orthorhombic Zn₂MgSrF₈ in Cmmm, +1.6% biaxial strain in the (001) plane by B1WC => calculated band gap 6.71 eV
tetragonal Al₂SbAs in P4/mmm, +2.4% uniaxial strain along [110] by TM => density of states within about 0.2 eV of the Fermi level 0.500 states/eV per atom, mean Fermi velocity 6.113 10⁵ m/s, uniaxial stress, positive in tension 3.170 GPa
rhombohedral Y₂CaP in R-3m by optB88-vdW => volume 31.0 Å³/atom
tetragonal NiCo₂Ta in P4/mmm by PBEsol+DMFT => largest lasting moment of a d shell in the paramagnet 0.243 μB, largest instantaneous moment of a d shell 1.432 μB, mass enhancement of the quasiparticles 1.533
ScTaC2 in R3m by SevenNet-0 (machine-learned potential) => lowest optical phonon at the zone centre (negative if imaginary) 157.6 cm⁻¹
Ga2SiSe in I-42d by SevenNet-l3i5 (machine-learned potential) => lowest optical phonon at the zone centre (negative if imaginary) 67.39 cm⁻¹
orthorhombic ZnCdMg₂O₄ in Pmmm by r²SCAN => volume 10.5 Å³/atom
rhombohedral Cu₃Rb₂KP₂ in R-3m by PET-OMAD-S (machine-learned potential) => elastic constant C44 10.58 GPa, Poisson's ratio (Hill average) 0.366, longitudinal speed of sound in a polycrystal 2.972 km/s, transverse speed of sound in a polycrystal 1.367 km/s, elastic Debye temperature 158.1 K
rhombohedral Ca₃GeN₃ in R-3 by PET-MAD-S 1.6 (machine-learned potential) => formation energy -1.02 eV/atom
tetragonal Al₃AgAs₂Te₂ in P-4m2, -1.6% biaxial strain in the (100) plane by r²SCAN => lattice constant c 12.21 Å, density 4.732 g/cm³, mean distance to the nearest neighbour 2.534 Å, shortest distance from Ag to its first shell of neighbours 2.739 Å, longest distance from Ag to its first shell of neighbours 2.751 Å, strain normal to the (100) plane 1.167 %
monoclinic Ag₂CuC₃N₃S₃ in Cm, +1.2% biaxial strain in the (001) plane by r²SCAN (remark: without LO-TO splitting) => highest zone-center phonon 2203 cm-1
PbZn3SSe3 in P3m1 by vdW-DF2 (remark: doubtful: it includes the strain energy of another functional's geometry) => formation energy -0.68 eV/atom
tetragonal Al₄NAs₂Sb in I-42m, at 0.5 GPa by PBEsol (remark: doubtful) => static dielectric constant 14.6
monoclinic PbZn₂SiN₄ in Pm by PET-OMAD-S (machine-learned potential) => lowest optical phonon at the zone centre (negative if imaginary) 67.91 cm⁻¹
tetragonal Y₂O₂Te (yttrium oxytelluride) in I4/mmm, +0.8% biaxial strain in the (110) plane by HSE06+BSE => binding energy of the lowest direct exciton 0.370 eV, energy of the lowest bright exciton 2.638 eV, refractive index at 589 nm with excitons 2.995
cubic Co₈N in Fm-3m, +1.5% shear strain between [001] and [110] by r²SCAN => lowest optical phonon at the zone centre (negative if imaginary) 100.5 cm⁻¹
orthorhombic ZnHg₃S₂Te₂ in Amm2 by OFR2 => formation energy -0.26 eV/atom
ZnLaLuSiO6 in R3 by PBEsol => bulk modulus 169 GPa
orthorhombic CoMn in Pmma by r²SCAN => lattice constant a 3.891 Å, lattice constant b 2.413 Å, lattice constant c 4.287 Å, density 9.397 g/cm³, mean distance to the nearest neighbour 2.393 Å, shortest distance from Mn to its first shell of neighbours 2.391 Å
rhombohedral Zn₃Cd₂SeTe₄ in R3m by PET-OMAD-S+D3(BJ) (machine-learned potential) => lowest optical phonon at the zone centre (negative if imaginary) 23.22 cm⁻¹, mean lattice thermal conductivity at 300 K 3.610 W/(m K), lattice thermal conductivity across the c axis at 300 K 3.993 W/(m K), mean lattice thermal conductivity at 300 K with a single isotope of each element 3.674 W/(m K)
monoclinic NbBaP₂O₈ in C2/m, +0.75% uniaxial strain along [100] by r²SCAN => lattice constant a 8.481 Å, lattice constant b 5.309 Å, lattice constant c 7.855 Å, density 3.958 g/cm³, mean distance to the nearest neighbour 1.673 Å, shortest distance from P to its first shell of neighbours 1.509 Å
Sr2ScO3H in I4mm by r²SCAN => density 4.260 g/cm³, mean distance to the nearest neighbour 2.195 Å, lattice constant a 4.065 Å, lattice constant c 12.70 Å, mean distance from the Sc site to its 5 nearest neighbours 2.042 Å
LiZrRhSn in F-43m by r²SCAN => electron effective mass 2.63 m_e
orthorhombic NbTa₂AsP₂ in Amm2 by optB88-vdW => density of states within about 0.2 eV of the Fermi level 0.180 states/eV per atom
Co2PtPdSi2 in P4mm, +0.75% uniaxial strain along [110] by r²SCAN => volume 12.6 Å³/atom
2H-BaNiO3 in P63/mmc by PBEsol => calculated smallest direct gap 1.155 eV
alpha-IrV in Cmmm by r²SCAN => density of states within about 0.2 eV of the Fermi level 0.504 states/eV per atom, mean Fermi velocity 3.122 10⁵ m/s, Drude plasma energy (mean over directions) 3.400 eV, resistivity times mean free path, ρλ (mean over directions) 17.41 10⁻¹⁶ Ω m²
triclinic CdB₂ZrS₃O₃ in P1 by r²SCAN => formation energy -1.79 eV/atom
trigonal In₂Ca₂S₅ in P-3m1, +1.6% biaxial strain in the (0001) plane by PET-MAD-S 1.6+D3(BJ) (machine-learned potential) => volume 25.3 Å³/atom
rhombohedral CdBa₂TeO₆ in R-3 by PBEsol => hole mass (harmonic mean over directions) 1.951 m_e
orthorhombic Hg₂MgO₃ in Immm by WC (remark: doubtful: it relaxed to a cell whose proportions differ from the given one's by over 8%) => formation energy -1.21 eV/atom
SrCd2Ga2 in I4/mmm by LDA => volume 21.8 Å³/atom